First-principles data

crystal	space group	system	theory	E<sub>vac</sub> − E<sub>F</sub> [eV]
Ti2Ge3Si	Pmma	(102) surface	r2SCAN meta-GGA	4.81
Ti<sub>13</sub>Se<sub>12</sub>S<sub>14</sub>	P-3m1, trigonal	(0001) surface	DFT-LDA	6.24
RhZnP	Pnma, orthorhombic	(001) surface	r2SCAN meta-GGA	4.51
Rh<sub>3</sub>Sn<sub>2</sub>B	P6/mmm, hexagonal	(20-21) surface	DFT (PBEsol)	4.62
Ni<sub>2</sub>Pd<sub>4</sub>Pt<sub>3</sub>	I4/mmm, tetragonal	(107) surface	r2SCAN meta-GGA	5.07
Nb<sub>5</sub>CoGa<sub>2</sub>	I4/mcm, tetragonal	(100) surface	r2SCAN meta-GGA	4.20
CuAu	Pmma, orthorhombic	(001) surface	r2SCAN meta-GGA	4.97
Cs<sub>3</sub>C<sub>14</sub>	C2/m, monoclinic	(001) surface	r2SCAN+rVV10	2.34
Hf<sub>4</sub>N	P-3m1, trigonal	(01-12) surface	r2SCAN meta-GGA	3.86
V2CP2	P63/mmc	(0001) surface	DFT (PBEsol)	5.44
Sr<sub>2</sub>Pd<sub>2</sub>In	C2/c, monoclinic	(110) surface	r2SCAN+rVV10	2.38
LiHfRh<sub>4</sub>Ga<sub>2</sub>	P4/mmm, tetragonal	(112) surface	r2SCAN meta-GGA	4.30
Sc<sub>4</sub>Ti<sub>3</sub>WN<sub>8</sub>	Pmmn, orthorhombic	(001) surface	r2SCAN meta-GGA	2.79
FeRuIrGe	P4/nmm	(001) surface	r2SCAN meta-GGA	4.81
LiPt2Al	I4/mmm	(101) surface	r2SCAN+rVV10	3.57
La<sub>2</sub>NiGa<sub>2</sub>	Cmcm, orthorhombic	(100) surface, no spin	r2SCAN meta-GGA	3.07
Au<sub>7</sub>Hg	I4/mmm, tetragonal	(114) surface	r2SCAN meta-GGA	5.05
Sm<sub>4</sub>RhSn<sub>4</sub>	Pnma, orthorhombic	(120) surface	r2SCAN meta-GGA	3.40
VW	Imma, orthorhombic	(110) surface	r2SCAN meta-GGA	4.13
ScRu<sub>2</sub>Ga	P4/mmm, tetragonal	(211) surface	r2SCAN meta-GGA	4.02
ScGe<sub>2</sub>	Cmcm, orthorhombic	(131) surface	DFT-LDA	4.22
Ca3In2N3	I4/mmm	(114) surface	r2SCAN meta-GGA	3.78
Rh3Bi4	C2/m	(31-1) surface	r2SCAN meta-GGA	4.17
Hf<sub>2</sub>NbC<sub>2</sub>	C2/c, monoclinic	(10-1) surface	r2SCAN meta-GGA	3.58
Hf<sub>5</sub>Ru<sub>8</sub>In<sub>5</sub>	I4/m, tetragonal	(100) surface	r2SCAN meta-GGA	3.78
SrHfP<sub>2</sub>	R-3m, rhombohedral	(10-14) surface	r2SCAN meta-GGA	3.74
Ti<sub>3</sub>PtAu<sub>2</sub>BN<sub>2</sub>	P-3m1, trigonal	(0001) surface	r2SCAN meta-GGA	5.12
NiIrSb<sub>2</sub>	Pnnm, orthorhombic	(010) surface, no spin	r2SCAN+rVV10	4.86
CsTi<sub>16</sub>Sb<sub>18</sub>	Pmm2, orthorhombic	(010) surface	r2SCAN+rVV10	1.53
V3Ni13Cu2	Cmmm	(010) surface	r2SCAN meta-GGA	4.34
Ni<sub>2</sub>PtAl<sub>3</sub>	Cmmm, orthorhombic	(041) surface, no spin	r2SCAN meta-GGA	4.69
Zr<sub>2</sub>IrAl<sub>3</sub>	R-3m, rhombohedral	(20-25) surface	r2SCAN meta-GGA	3.97